Calculated properties

- rock-salt ThC [Fm-3m]: r2SCAN DOS near E_F (about ±0.2 eV) 0.394 states/eV per atom, avg. Fermi velocity v_F 4.326 10⁵ m/s
- intermetallic PtPd3Bi8 [R-3, No. 148], (0001) facet, slab thickness = 11.7 Å: HSE06 DOS near E_F (about ±0.2 eV) 0.358 states/eV per atom
- intermetallic Mg8La [I4/mmm, No. 139], (110) facet, slab thickness = 20.3 Å: HSEsol DOS near E_F (about ±0.2 eV) 0.444 states/eV per atom
- intermetallic TaCo2Ni [I-4m2, No. 119], (100) facet, slab thickness = 7.2 Å: r2SCAN DOS near E_F (about ±0.2 eV) 0.647 states/eV per atom, degree of spin polarisation around E_F -7.76 %, largest atomic spin magnetic moment 1.956 Bohr magnetons
- perovskite CuF3Rb [I4/mcm, No. 140], (100) facet, slab thickness = 8.8 Å: r2SCAN+SOC DOS near E_F (about ±0.2 eV) 0.250 states/eV per atom
- intermetallic MgAu2Sn [Fm-3m, No. 225], (110) facet, slab thickness = 7.1 Å: PBEsol (remark: doubtful) DOS near E_F (about ±0.2 eV) 0.312 states/eV per atom
- Hf2SiAsTe2 [P-4m2], sheet, 1 layer: PBEsol DOS near E_F (about ±0.2 eV) 0.218 states/eV per atom
- Au4Si (gold silicide), slab cut parallel to the (110) plane, ~8 Å thick, outermost Au replaced by Cd: LDA DOS near E_F (about ±0.2 eV) 0.416 states/eV per atom
- Zr3Mn2Au [P4/mmm]: HSE06 DOS near E_F (about ±0.2 eV) 0.414 states/eV per atom
- intermetallic LaAu2Ag2 [I4/mmm, No. 139]: OFR2 DOS near E_F (about ±0.2 eV) 0.419 states/eV per atom
- YPd2Si2 (yttrium palladium silicide), slab cut parallel to the (100) plane, ~8 Å thick, outermost Pd replaced by Ni: r2SCAN (remark: doubtful) DOS near E_F (about ±0.2 eV) 0.522 states/eV per atom
- Sc6PtSe2 (scandium platinum selenide) [P-62m, No. 189], (10-10) facet, slab thickness = 19.4 Å: optB88-vdW DOS near E_F (about ±0.2 eV) 1.163 states/eV per atom
- RhZnSb (rhodium zinc antimonide) [F-43m, No. 216], (110) facet, slab thickness = 8.6 Å: r2SCAN DOS near E_F (about ±0.2 eV) 0.567 states/eV per atom
- CaAuCuGe2 (calcium gold copper germanide) [I-4m2, No. 119], (100) facet, slab thickness = 8.5 Å: HSE03 (remark: doubtful) DOS near E_F (about ±0.2 eV) 0.349 states/eV per atom
- Nb3Mo2Ru [Cmmm], (010) surface, 6.7 Å film: HSE06 DOS near E_F (about ±0.2 eV) 0.711 states/eV per atom
- intermetallic Zr3IrRh2Zn3 [P-62m, No. 189]: HSE06 DOS near E_F (about ±0.2 eV) 0.620 states/eV per atom
- intermetallic Sr4Mg3 [I4/mmm, No. 139]: r2SCAN+D3(BJ)-ATM+SOC DOS near E_F (about ±0.2 eV) 0.868 states/eV per atom
- PdAg2 [I4/mmm], (001) surface, 5.9 Å film: HSE06 DOS near E_F (about ±0.2 eV) 0.245 states/eV per atom
- Y4RuIr2 [R-3m], (10-11) surface, 8.1 Å film: HSEsol DOS near E_F (about ±0.2 eV) 0.489 states/eV per atom
- intermetallic MgIr4, slab cut parallel to the (110) plane, roughly 13 Å in thickness, a {210} face of the cubic parent, outermost iridium substituted with copper: PBEsol DOS near E_F (about ±0.2 eV) 0.838 states/eV per atom
- Zr6MoAg [C2/m], (100) surface, 11.6 Å film: LDA DOS near E_F (about ±0.2 eV) 1.092 states/eV per atom
- Hf2GaN (hafnium gallium nitride) [R3m, No. 160], (11-20) facet, slab thickness = 4.8 Å: PBEsol DOS near E_F (about ±0.2 eV) 0.585 states/eV per atom
- Zr2GaC (zirconium gallium carbide) [R3m, No. 160], (11-20) facet, slab thickness = 9.9 Å: HSE06 DOS near E_F (about ±0.2 eV) 0.473 states/eV per atom
- intermetallic Ti2Ir3Sn2 [R3m, No. 160]: r2SCAN+SOC DOS near E_F (about ±0.2 eV) 0.999 states/eV per atom
- intermetallic SrPd2ZnAl [I-4m2, No. 119], (100) facet, slab thickness = 8.3 Å: LDA DOS near E_F (about ±0.2 eV) 0.492 states/eV per atom
- intermetallic ScAl2 [P6/mmm, No. 191], (11-20) facet, slab thickness = 11.1 Å: PBEsol (remark: doubtful) DOS near E_F (about ±0.2 eV) 0.564 states/eV per atom
- intermetallic RhPd4Zn5 [P4/mmm, No. 123], (101) facet, slab thickness = 11.9 Å: HSE06 DOS near E_F (about ±0.2 eV) 0.244 states/eV per atom
- intermetallic MnRh3Pt [P21/m, No. 11]: PBEsol (remark: not the ground state) DOS near E_F (about ±0.2 eV) 1.181 states/eV per atom, degree of spin polarisation around E_F 25.33 %, G_VRH 132.6 GPa, Young's modulus (Voigt–Reuss–Hill average) 336.3 GPa, largest atomic spin magnetic moment 2.919 Bohr magnetons, ν (Hill average) 0.268
- intermetallic Ti4AuZn [P4/mmm, No. 123], (110) facet, slab thickness = 6.4 Å: HSE06 DOS near E_F (about ±0.2 eV) 0.860 states/eV per atom
- intermetallic Sc2NbZn [P4/mmm, No. 123], (110) facet, slab thickness = 8.7 Å: BLYP DOS near E_F (about ±0.2 eV) 1.232 states/eV per atom
- CGe9 [Cm, No. 8]: HSE03 DOS near E_F (about ±0.2 eV) 0.026 states/eV per atom
- intermetallic Ba2Rh [P-3m1, No. 164], (10-10) facet, slab thickness = 15.4 Å: mBEEF DOS near E_F (about ±0.2 eV) 0.723 states/eV per atom